Simulation summary

RPBE//r2SCAN+rVV10 predicts that the etch step *RuO3 + *Cl → RuO3Cl(g) (the Ru is an adatom, and takes Cl from the terrace) on Ru(0001) with its terrace covered by 6.0 Cl per nm² (1.01 nm² slab cell) (remark: not checked against measurements) has a reaction energy, final state the adsorbed product in its most stable form found of 0.11 eV.